Formula & Space group & Case & Functional & Remark & Result \\
\hline
MgAg2Cu & I4/mmm, tetragonal & (100) slab, 6.0 Å thick film & r2SCAN meta-GGA & - & density of states within about 0.2 eV of the Fermi energy 0.325 states/eV per atom \\
Hf3Pt2PdZnIn2 & Amm2, orthorhombic & (010) slab, 19.3 Å thick film & vdW-DF-cx & - & density of states within about 0.2 eV of the Fermi energy 0.571 states/eV per atom \\
V4GaGeC2 & P-6m2 & (11-20) surface, 7.3 Å film & HSE12 & - & density of states within about 0.2 eV of the Fermi energy 0.386 states/eV per atom \\
CaAuZn2 & Cmcm & (010) surface, 9.9 Å film & HSE06 hybrid DFT & doubtful & density of states within about 0.2 eV of the Fermi energy 0.480 states/eV per atom \\
HfTi7N4 & Imm2 & (010) surface, 3.5 Å film & r2SCAN meta-GGA & - & density of states within about 0.2 eV of the Fermi energy 0.850 states/eV per atom \\
Fe2Co2PtNi & P-3m1, trigonal & (10-10) slab, 3.5 Å thick film & HSEsol & - & density of states within about 0.2 eV of the Fermi energy 0.357 states/eV per atom; DOS spin polarization near EF -27.77 %; highest spin magnetic moment among all atomic sites 3.372 μB \\
ZrIn2 & - & (001) film, thickness of about 14 Å, with substitution of the outermost In by Sn & DFT (PBEsol) & - & density of states within about 0.2 eV of the Fermi energy 0.496 states/eV per atom \\
Pt3AuSb8 & R-3, rhombohedral & (0001) slab, 3.8 Å thick film & HSE06 hybrid DFT & doubtful & density of states within about 0.2 eV of the Fermi energy 0.396 states/eV per atom \\
HfMnIrRh & F-43m, cubic & (110) slab, 8.9 Å thick film & DFT (PBEsol) & - & density of states within about 0.2 eV of the Fermi energy 0.611 states/eV per atom; DOS spin polarization near EF 7.08 %; highest spin magnetic moment among all atomic sites 3.898 μB \\
VRu3 & P6_3/mmc, hexagonal & - & r2SCAN meta-GGA & - & density of states within about 0.2 eV of the Fermi energy 1.322 states/eV per atom \\
MnSeTe & P3m1 & - & rVV10 & - & density of states within about 0.2 eV of the Fermi energy 0.472 states/eV per atom; mean Fermi speed 3.813 10⁵ m/s; DOS spin polarization near EF 34.21 %; highest spin magnetic moment among all atomic sites 3.155 μB; magnetocrystalline anisotropy energy (positive for an easy axis) 0.434 meV atom⁻¹; K_MCA (> 0 for an easy axis) 2.899 MJ/m³ \\
ZrCoZn & P-62m, hexagonal & - & rVV10 & - & density of states within about 0.2 eV of the Fermi energy 0.910 states/eV per atom \\
Ca4Ga2N & I4_1/amd, tetragonal & (110) slab, 8.4 Å thick film & DFT (PBEsol) & - & density of states within about 0.2 eV of the Fermi energy 0.423 states/eV per atom \\
Cr2As & P4/nmm, tetragonal & (001) slab, 12.4 Å thick film & TASK & - & density of states within about 0.2 eV of the Fermi energy 0.932 states/eV per atom; DOS spin polarization near EF 46.52 %; highest spin magnetic moment among all atomic sites 3.620 μB \\
Zr6AlO & R-3, rhombohedral & (11-20) slab, 8.4 Å thick film & r²SCAN+SOC & - & density of states within about 0.2 eV of the Fermi energy 1.055 states/eV per atom \\
Nb3IrPt2 & P4/mmm & - & r²SCAN-L & - & density of states within about 0.2 eV of the Fermi energy 0.679 states/eV per atom \\
PuCoC2 & Amm2 & (010) surface, 6.7 Å film & DFT (PBEsol) & doubtful & density of states within about 0.2 eV of the Fermi energy 1.906 states/eV per atom; DOS spin polarization near EF 90.03 %; highest spin magnetic moment among all atomic sites 4.568 μB \\
Mg3Y3Ir2Au & P-62m, hexagonal & - & r2SCAN meta-GGA & - & density of states within about 0.2 eV of the Fermi energy 0.595 states/eV per atom \\
Ti2SbTe2 & R-3m, rhombohedral & sheet, layer count 1 & HSEsol & - & density of states within about 0.2 eV of the Fermi energy 0.427 states/eV per atom \\
hR24-WB3 & R-3m & - & r²SCAN+SOC & - & density of states within about 0.2 eV of the Fermi energy 0.088 states/eV per atom \\
Ir2Si & Pnma, orthorhombic & (010) slab, 6.0 Å thick film & HSE06 hybrid DFT & - & density of states within about 0.2 eV of the Fermi energy 0.540 states/eV per atom \\
AgCuAu2Sn2 & Immm, orthorhombic & (100) slab, 4.0 Å thick film & DFT (PBEsol) & doubtful & density of states within about 0.2 eV of the Fermi energy 0.371 states/eV per atom \\
Zr4NS & I4_1md, tetragonal & (100) slab, 7.9 Å thick film & HISS & - & density of states within about 0.2 eV of the Fermi energy 0.543 states/eV per atom \\
Fr2WOCl5 & I4mm, tetragonal & (100) slab, 7.1 Å thick film & HSE06 hybrid DFT & - & density of states within about 0.2 eV of the Fermi energy 0.534 states/eV per atom \\